Computed values

the reaction SiH4* → SiH3* + H* on Ni-terminated δ-Ni2Si(100) (axes b < a < c) precovered with 2.9 CH2CHCH2 per nm², 1.05 nm² cell
functional: rev-vdW-DF2
remark: this method missed its lab check on clean surfaces' barriers; the layer rearranges into a higher form than its reference, and a lower one may exist; no saddle was found on the path
top of the proposed energy profile, referenced to the adsorbed reactant: 0.04 eV
maximum energy along the proposed path relative to the separately adsorbed products: 0.17 eV
barrier along the proposed path, relative to the gas-phase reactant: -1.23 eV
change in energy of the proposed path's highest point on going from the clean to the covered surface, both measured from the gas: 0.37 eV

decomposition of surface-bound SiH(CH₃)₂ to surface-bound Si(CH₃)₂ and hydrogen adatom on Pt(111)
functional: rev-vdW-DF2
remark: this method missed its lab check; no saddle was found on the path
top of the proposed energy profile, referenced to the adsorbed reactant: 0.00 eV

decomposition of MoO₂Br₂* to MoO₂Br* + Br* over silicon-terminated Mo₃Si(110) with preadsorbed chlorine (7.4 atoms/nm²), simulation cell of 1.35 nm² in the surface plane
functional: rev-vdW-DF2
remark: this method missed its lab check on clean surfaces' barriers; the layer rearranges into a higher form than its reference, and a lower one may exist; the barrier may be far too high, as the top wasn't joined to the reactant; no saddle, as the path falls straight to the products
top of the proposed energy profile, referenced to the adsorbed reactant: 0.66 eV
barrier along the proposed path, relative to the gas-phase reactant: -0.63 eV

reaction Ti(CH3NCH2)* → Ti* + CH3NCH2* on Si/Ti-terminated C54-TiSi2(131) (axes a < b < c)
functional: rev-vdW-DF2
remark: this method missed its lab check; no saddle was found on the path
top of the proposed energy profile, referenced to the adsorbed reactant: 0.70 eV

elementary step cyclo[C(CH₃)N(CH₃)SiHN(CH₃)]* → cyclo[C(CH₃)N(CH₃)SiN(CH₃)]* + H* on the Ni(111) surface
functional: RPBE//rev-vdW-DF2
remark: the barrier may be far too high, as the top wasn't joined to the reactant; no saddle, as the path falls straight to the products
top of the proposed energy profile, referenced to the adsorbed reactant: 0.50 eV

the reaction Al(CH3CH(CH2)CH3)(Cp)* → Al(CH3CH(CH2)CH3)* + (Cp)* on Al-terminated Ni2Al3(10-11)
functional: r2SCAN+rVV10//rev-vdW-DF2
remark: the same calculation in rev-vdW-DF2 missed its lab check; no saddle, as the path falls straight to the products
top of the proposed energy profile, referenced to the adsorbed reactant: 0.28 eV

reaction Al(CH₃O)(CH₃)₂* → Al(CH₃O)(CH₃)* + CH₃* on Al-terminated D0₂₃-ZrAl₃(110)
functional: rev-vdW-DF2
remark: this method missed its lab check; no saddle, as the path falls straight to the products; the top lies below the separated reactants or products
top of the proposed energy profile, referenced to the adsorbed reactant: -0.07 eV
barrier along the proposed path, relative to the gas-phase reactant: -2.01 eV

reaction Pt(CH3)3(Cp)* → Pt(cyclo[CCHCHCHCH])(CH3)3* + H* on Si-terminated PtSi(011) (axes b < a < c) precovered with 15.8 Si per nm², simulation cell of 1.58 nm² in the surface plane
functional: RPBE//rev-vdW-DF2
remark: the search may have missed a lower arrangement of the layer; the barrier may be far too high, as the top wasn't joined to the reactant; no saddle, as the path falls straight to the products; the reactant is unbound in this method, so this means little
top of the proposed energy profile, referenced to the adsorbed reactant: 0.85 eV

reaction SiH3N(CH3)2* → N(CH3)2* + SiH3* on Ru/Si-terminated CsCl-type RuSi(110) precovered with 3.1 PF3 per nm², simulation cell of 0.97 nm² in the surface plane
functional: rev-vdW-DF2
remark: this method missed its lab check on clean surfaces' barriers; the surface itself rearranges; no saddle was found on the path
top of the proposed energy profile, referenced to the adsorbed reactant: 0.99 eV
barrier along the proposed path, relative to the gas-phase reactant: -0.56 eV
change in energy of the proposed path's highest point on going from the clean to the covered surface, both measured from the gas: 0.44 eV

step Rh(acac)(CO)₂* → Rh(CO)₂* + acac* on an Rh(111) slab carrying 7.6 preadsorbed CO per nm², 1.57 nm² cell, acac: acetylacetonate
functional: RPBE//rev-vdW-DF2
remark: the barrier may be far too high, as the path may not begin at the reactant's lowest pose; the barrier may be far too high, as the top wasn't joined to the reactant; no saddle, as the path falls straight to the products; the reactant is unbound in this method, so this means little
top of the proposed energy profile, referenced to the adsorbed reactant: 2.69 eV

reaction Ni(iPr-amd)* → Ni* + iPr-amd* on Al-terminated NiAl(100), iPr-amd: N,N'-diisopropylacetamidinate
functional: optB88-vdW//rev-vdW-DF2
remark: the same calculation in rev-vdW-DF2 missed its lab check; no saddle was found on the path
top of the proposed energy profile, referenced to the adsorbed reactant: 0.72 eV

elementary step Si₃H₈* → SiH₃SiH₂* + SiH₃* over the Si termination of NiSi₂(111) in the presence of preadsorbed chlorine (8.7 atoms/nm²), simulation cell of 1.15 nm² in the surface plane
functional: optB88-vdW//rev-vdW-DF2
remark: the same calculation in rev-vdW-DF2 missed its lab check on clean surfaces' barriers; the surface itself rearranges; no saddle, and the path may rise further
top of the proposed energy profile, referenced to the adsorbed reactant: 2.77 eV
barrier along the proposed path, relative to the gas-phase reactant: 2.25 eV

Si₃H₈* → SiH₃SiHSiH₃* + H* step on a NiSi(111) slab with Ni/Si termination and 0.6 iPr-dad per nm² already adsorbed, 1.54 nm² cell, iPr-dad: 1,4-diisopropyl-1,4-diazabutadiene
functional: r2SCAN+rVV10//rev-vdW-DF2
remark: the same calculation in rev-vdW-DF2 missed its lab check on clean surfaces' barriers; an adsorbed state may be short-lived; getting through the layer probably has a higher barrier; no saddle, as the path falls straight to the products; the top lies below the separated reactants or products
top of the proposed energy profile, referenced to the adsorbed reactant: -0.25 eV